Calculated properties

PBE+D3(BJ) gives VWSSe$_{3}$ (P3m1, trigonal) (biaxially strained by +2% in the (0001) plane) a volume of 19.5 Å³/atom.

r²SCAN predicts that the strontium titanium lead oxide Sr$_{2}$TiPbO$_{6}$ (Fm$\bar{3}$m, cubic) has a calculated band gap of 2.31 eV.

r²SCAN gives the strontium hafnium titanium oxide Sr$_{2}$HfTiO$_{6}$ (Amm2, orthorhombic) (+1.2% [100] uniaxial strain) a longest distance from Sr to its first shell of neighbours of 3.008 Å and a mean transverse strain of -0.314 %.

GFN1-xTB (tight binding) predicts that Ge$_{7}$C (P3m1, trigonal) (remark: without LO-TO splitting) has a highest zone-center phonon of 509 cm-1.